LaZn$_2$Sb$_2$ (P$\bar{3}$m1, No. 164)
functional: r2SCAN+rVV10
Bader partial charge averaged over La sites: 1.49 e
Bader partial charge averaged over Zn sites: 0.23 e
Bader partial charge averaged over Sb sites: -0.97 e

TiTa$_2$Mn$_3$ (P4/mmm, No. 123)
functional: DFT (r2SCAN)
μ$_{0M}$: 0.075 T
spin polarization P at the Fermi energy: -52 %

diamminecadmium chloride (C2/m, No. 12)
functional: r2SCAN+rVV10
electron density-of-states effective mass: 0.39 m_e
electron effective density of states (Nc) at 300 K: 6e+18 cm^-3
energy separation to the next conduction band: 2.43 eV
hole effective mass m$_h$*: 2.0 m_e
hole density-of-states effective mass: 2.7 m_e
N$_V$ (300 K): 1.1e+20 cm^-3

KIn$_2$PuCl$_6$ (R3, No. 146)
functional: r2SCAN+rVV10
NN Pu–Cl separation: 2.71 Å
NN K–Cl separation: 3.01 Å
NN In–Cl separation: 3.04 Å

MnAsTe4 (P2/m)
functional: r2SCAN+rVV10
number of 5s electrons per tellurium atom in filled states: 1.9
occupied Te 5s band centre relative to E$_F$: -11.05 eV
number of 5p electrons per tellurium atom in filled states: 4.2
occupied Te 5p band centre relative to E$_F$: -2.67 eV

La$_2$Pt$_4$CuGe$_3$ (P$\bar{4}$m2, No. 115)
functional: DFT (r2SCAN)
ε″ (interband, 0.5 eV): 57
ε″ (interband, 0.75 eV): 41
ε″ (interband, 1 eV): 26
ε″ (interband, 1.25 eV): 21
ε″ (interband, 1.5 eV): 20
ε″ (interband, 2 eV): 14

Co5Ga3Ge2 (Cmcm)
functional: DFT (r2SCAN)
NN Co–Ga separation: 2.39 Å
NN Co–Ge separation: 2.39 Å
minimum Co–Co interatomic distance: 2.45 Å

PdAu$_5$Zn$_2$ (Pbam, No. 55)
functional: DFT (r2SCAN)
ε″ (interband, 3 eV): 11
ε″ (interband, 5 eV): 5.4

C$_7$H$_7$ClO$_4$ (P$\bar{1}$, No. 2)
functional: r2SCAN+rVV10
energy above the convex hull: 173 meV per atom
cohesion energy: 4.91 eV/atom
density: 1.70 g/cm^3

CaAlAs (Pnma, No. 62)
functional: DFT (r2SCAN)
real permittivity ε′ at 633 nm: 14
imaginary part of the relative permittivity at 633 nm: 10

CaAg$_9$Sn$_2$ (R$\bar{3}$m, No. 166)
functional: DFT (r2SCAN)
volume: 20.4 Å³ per atom

LuTiO$_3$I (C2/m, No. 12)
functional: r2SCAN+rVV10
volume: 18.4 Å³ per atom